DFT results

Calculations on palladium ditelluride [Pnma, No. 62] with DFT (PBEsol) yield a shear modulus of 29 GPa and a Young's modulus of 76 GPa.

Calculations on La2Y5Ac4ScO18 [P21/c] with r2SCAN meta-GGA yield a shear modulus of 67 GPa and a Young's modulus of 175 GPa.

With r2SCAN meta-GGA, we obtain for V$_2$MoSi [P4$_2$/mmc, No. 131] a shear modulus of 128 GPa and a Young's modulus of 324 GPa.

Calculations on IrAlSi$_6$ [R-3m, No. 166] with r2SCAN meta-GGA yield a shear modulus of 51 GPa and a Young's modulus of 131 GPa.

With r2SCAN meta-GGA, we obtain for K$_3$Ba$_2$N [P-3m1, No. 164] a shear modulus of 3 GPa and a Young's modulus of 7 GPa.

With r2SCAN meta-GGA, we obtain for Mo2O5F2 [Fmm2] a shear modulus of 31 GPa and a Young's modulus of 73 GPa.

Calculations on TaC [P63/mmc] with r²SCAN+rVV10 yield a shear modulus of 234 GPa and a Young's modulus of 570 GPa. When TaC (Fm-3m) is measured, the shear modulus is 221 GPa and the Young's modulus is 538 GPa (preferred value).

With r²SCAN+U, we obtain for Co4B6O13 [I-43m] a shear modulus of 94 GPa and a Young's modulus of 243 GPa.

Calculations on LuCu$_6$Ta$_7$O$_{22}$ [C2, No. 5] with DFT (PBEsol) yield a shear modulus of 58 GPa and a Young's modulus of 156 GPa.

With r²SCAN+rVV10, we obtain for CaHgO$_2$ [C2/m, No. 12] a shear modulus of 21 GPa and a Young's modulus of 55 GPa.

Calculations on δ-germanium disulfide [I4$_1$/acd, No. 142] with r²SCAN+rVV10 yield a shear modulus of 13 GPa and a Young's modulus of 31 GPa. As measured, GeS2 (amorphous) has a shear modulus of 6.06 GPa (glass, listed for glass transition range) and a Young's modulus of 20 GPa.

Calculations on Fe$_3$GaSn$_2$ [P6/mmm, No. 191] with r2SCAN meta-GGA yield a shear modulus of 63 GPa and a Young's modulus of 157 GPa.

With r2SCAN meta-GGA, we obtain for Hf$_3$Co$_3$SnSb$_2$ [Imm2, No. 44] a shear modulus of 71 GPa and a Young's modulus of 183 GPa.

With r2SCAN meta-GGA, we obtain for TiMn [Pm-3m, No. 221] a shear modulus of 53 GPa and a Young's modulus of 133 GPa.

Calculations on Cs$_3$SrSiS$_4$I [P2$_1$/c, No. 14] with r2SCAN meta-GGA yield a shear modulus of 7 GPa and a Young's modulus of 18 GPa.

With r²SCAN+rVV10, we obtain for CaSnN2 [Pca21, No. 29] a shear modulus of 40 GPa and a Young's modulus of 104 GPa.

Calculations on SrTa$_2$Si$_4$O$_{14}$ [Pc, No. 7] with r2SCAN meta-GGA yield a shear modulus of 58 GPa and a Young's modulus of 145 GPa.

With r2SCAN meta-GGA, we obtain for LiCu5AgBe3 [P4mm, No. 99] a shear modulus of 50 GPa and a Young's modulus of 130 GPa.

Calculations on Ta9W [Cmme] with r2SCAN meta-GGA yield a shear modulus of 70 GPa and a Young's modulus of 190 GPa.

With r2SCAN meta-GGA, we obtain for PbGa$_2$Al$_2$O$_7$ [C2/c, No. 15] a shear modulus of 38 GPa and a Young's modulus of 102 GPa.

With r2SCAN meta-GGA, we obtain for NaReN$_2$ [P6$_3$/mmc, No. 194] a shear modulus of 128 GPa and a Young's modulus of 315 GPa.

Calculations on CdGa$_2$SiN$_4$ [Pmn2$_1$, No. 31] with r²SCAN+rVV10 yield a shear modulus of 103 GPa and a Young's modulus of 263 GPa.

With r2SCAN meta-GGA, we obtain for CoZnIn$_2$ [P4$_2$/mnm, No. 136] a shear modulus of 51 GPa and a Young's modulus of 130 GPa.

Calculations on Ta2FeNi4 [C2/m] with r2SCAN meta-GGA yield a shear modulus of 86 GPa and a Young's modulus of 227 GPa.